Calculated properties

reaction Co(Me-amd)* → Co(CH3NC(CH3)NCH2)* + H* on Co(0001), Me-amd: N,N'-dimethylacetamidinate by optB88-vdW//rev-vdW-DF2 (remark: the same calculation in rev-vdW-DF2 missed its lab check) -> forward activation barrier from the adsorbed reactant 0.67 eV
Ta(NH₃)* dissociation to Ta(NH₂)* + H* over ε-TaN(10-11) with N termination by RPBE//rev-vdW-DF2 (remark: the barrier may be too low, as DFT didn't follow the whole path) -> forward activation barrier from the adsorbed reactant 0.36 eV